Simulation summary

1. gallium antimonide (I-4m2, No. 119), (100) facet, 16.6-Å-thick slab: PBE+D3(BJ)+SOC density of states within about 0.2 eV of the Fermi level 0.446 states/eV per atom
2. C1 Ge2 Si3 (P3m1, No. 156), +2.25% biaxial strain in the (0001) plane, indexed on the ordered cell: PBEsol lattice constant a 3.724 Å, lattice constant c 8.994 Å